SiC (P6₃mc), Sc substituting for Si at the C-core vacancy-type Frank partial dislocation, 4H polytype, Burgers vector 1/4[0001], line along ⟨11-20⟩, fault plane (0001), lowest core structure found, one defect per 12.3 Å of line / DFT (r2SCAN) / distance from Sc to its nearest atom (at the core, charge -1) 2.10 Å / Löwdin charge of Sc (at the core, charge -1) 1.04 e / distance of its best site from the core's centre (charge -1) 2.5 Å / excess Voronoi volume of its best site in the clean core (charge -1) 10.4 %